Calculated properties

Q: What does r2SCAN+rVV10 give for F-43m AlP(111)A on P-6m2 InSe(0001)?
A: The work of interfacial separation is 0.604 J/m2, the smallest cross-interface atomic separation is 2.22 Å and the interface dipole Δ is -0.214 eV.

Q: What does r2SCAN+rVV10 give for R-3m PtCoO2(0001) on Pca21 HfO2(210) (remark: this method failed a lab check: work of separation)?
A: The work of interfacial separation is 2.73 J/m2.

Q: What does r2SCAN+rVV10 give for potassium hexachloropalladate(IV) (111) deposited on barium telluride (100)?
A: The work of interfacial separation is 0.612 J/m2, the smallest cross-interface atomic separation is 2.83 Å and the interface dipole Δ is 1.69 eV.

Task: estimate the r2SCAN+rVV10 result for Hf$_{5}$Ge$_{3}$ (0001) deposited on iridium (111).
Answer: work of interfacial separation 4.68 J/m2, smallest cross-interface atomic separation 2.52 Å and contact potential difference -2.31 eV

Q: What does r2SCAN+rVV10 give for titanium nitride (100) deposited on Cu$_{2}$ZnSiTe$_{4}$ (001) (remark: this method failed a lab check: work of separation)?
A: The work of interfacial separation is 0.934 J/m2.

Q: What does r2SCAN+rVV10 give for strontium (0001) deposited on cubic tantalum nitride (100)?
A: The work of interfacial separation is 1.23 J/m2, the smallest cross-interface atomic separation is 2.62 Å and the contact potential difference is -0.336 eV.

Q: What does r2SCAN+rVV10 give for I-42d AgAlTe2(101) on Pmn21 AgCd2GaS4(100)?
A: The work of interfacial separation is 0.582 J/m2, the smallest cross-interface atomic separation is 2.23 Å and the interface dipole Δ is -0.352 eV.

Task: estimate the r2SCAN+rVV10 result for tellurium dioxide (100) deposited on indium borate (10-14).
Answer: work of interfacial separation 0.756 J/m2, smallest cross-interface atomic separation 2.17 Å and interface dipole Δ -1.20 eV